Calculated properties

Formula	System	Method	Remark	E_B(Co 2p3/2) (E_F = 0, calibrated to one experimental line) [eV]
pristine cobalt (0001) substrate	surface Co atom (bonded to 9 Co, and to O of the adsorbate; 0.1 Å above the adsorbate-free surface's top heavy atom; one of 2 alike) beside intact adsorbed butanal, coverage 1.19 per nm²	RPBE ΔSCF on r²SCAN+rVV10 geometries	its lab check passed, but had no case like this; its calibration, in a metal, may not carry over; about the mean of a spin-split line	778.15